## Ga6Ir6Mg (space group P6/mmm, No. 191), pressure: 16 GPa
SCAN results
density of states within about 0.4 eV of the Fermi level: 0.575 states/eV per atom

## N3NbTiV (space group P-6m2, No. 187), P-6m2 site ordering, fraction of unlike pairs = 14%
WC results
density of states within about 0.4 eV of the Fermi level: 0.463 states/eV per atom

## ordered Co2Ge0.5Si0.5 (space group Pmc21, No. 26), nonmagnetic calculation
PBEsol results
density of states within about 0.4 eV of the Fermi level: 1.081 states/eV per atom
energy relative to the ferromagnetic start: 5.05 meV per Co atom

## BNi4Y (space group P6/mmm, No. 191), +3.6% (10-10) biaxial strain, out-of-plane dimension fixed
LDA results
density of states within about 0.4 eV of the Fermi level: 0.604 states/eV per atom
energy relative to the unstrained cell: 40.52 meV/atom
mean in-plane stress, positive in tension: 14.18 GPa

## BaCuF4 (space group Cmc21, No. 36)
LAK results
density of states within about 0.4 eV of the Fermi level: 0.321 states/eV per atom

## CaNi4O8 (space group R-3m, No. 166)
LDA results
remark: doubtful
density of states within about 0.4 eV of the Fermi level: 0.519 states/eV per atom
spin polarisation near the Fermi level: 27.24 %

## CdO2Sn (space group P4mm, No. 99), pressure: 2 GPa
vdW-DF-cx results
remark: doubtful: the average over energy may be far from the value at the Fermi level itself, and can even change the other way
density of states within about 0.4 eV of the Fermi level: 0.306 states/eV per atom

## CGeSi2 (space group P3m1, No. 156), +3% shear, axes [11-20] and [1-100]
GFN1-xTB (tight binding) results
density of states within about 0.4 eV of the Fermi level: 0.114 states/eV per atom
energy relative to the unstrained cell: 2.727 meV/atom
shear stress: 1.786 GPa

## MgMn2S4 (space group Fd-3m, No. 227), -1.5% uniaxial deformation along [110]
LDA results
density of states within about 0.4 eV of the Fermi level: 0.659 states/eV per atom
spin polarisation near the Fermi level: -86.87 %
largest spin moment on one atom: 1.946 μB
energy relative to the unstrained cell: 0.954 meV/atom
uniaxial stress, positive in tension: -1.224 GPa

## N2TaW (space group P-6, No. 174)
PBEsol results
density of states within about 0.4 eV of the Fermi level: 0.472 states/eV per atom

## Nb3TaO8 (space group C222), +2% biaxial strain in the (100) plane
r²SCAN results
remark: doubtful
density of states within about 0.4 eV of the Fermi level: 0.202 states/eV per atom

## ordered ZrAs1.25P0.75 (space group Pm, No. 6), +1.5% shear, axes [010] and [100]
LDA results
density of states within about 0.4 eV of the Fermi level: 0.189 states/eV per atom
energy relative to the unstrained cell: 1.505 meV/atom
shear stress: 1.818 GPa